Crystal; Space group; Case; Theory; Remark; Result
ZnSe; F-43m; (111) coherent twin boundary, a rotation twin, under 3% tensile strain along the plane's normal, counting the work against that constant stress; PBEsol on r2SCAN geometries; not checked against measurements; planar fault energy 6.5 mJ/m²
(102)[010] symmetric tilt grain boundary in θ-CuAl2; -; -; PBEsol; not checked against measurements; separation work 2.43 J/m2
amorphous SiO2 with 4.1 OH per nm²; -; inhibitor layer of methanesulfonic acid (bound by MeSO3H + OH* → CH3SO3* + H2O), 1.45 nm² cell; rev-vdW-DF2//r2SCAN+rVV10; "r2SCAN+rVV10 missed its lab check on layers' densities and losses; one patch of a glass that a learned potential made; the slab has a lower form"; "incremental reaction energy per molecule from 0 to 0.7 molecules per nm² -0.40 eV; incremental reaction energy per molecule from 0.7 to 1.4 molecules per nm² -0.10 eV; incremental reaction energy per molecule from 1.4 to 2.1 molecules per nm² -0.11 eV; incremental reaction energy per molecule from 2.1 to 2.8 molecules per nm² -0.02 eV; incremental reaction energy per molecule from 2.8 to 3.4 molecules per nm² -0.05 eV; incremental reaction energy per molecule from 3.4 to 4.1 molecules per nm² 0.74 eV"
non-crystalline InGaZnO4 formed by cooling at 3 kelvin per picosecond; -; "O atom (neighbours Ga at 1.90 Å (which has 4 O), Ga at 2.06 Å (5 O), In at 2.17 Å (5 O), In at 2.27 Å (5 O); 3.26 Å from the defect) at an O vacancy (charge +2; the missing O was bonded to 1 In, 1 Ga and 2 Zn; nearest metals Zn at 2.1 Å, Zn at 2.2 Å, Ga at 2.2 Å, In at 2.3 Å and Ga at 2.9 Å)"; r2SCAN; "such values missed their lab check; a learned potential made the glass; the sign means little, as η is near 1"; "electric quadrupole coupling constant C_Q of the O-17 nucleus 1.64 MHz; EFG tensor asymmetry 0.83"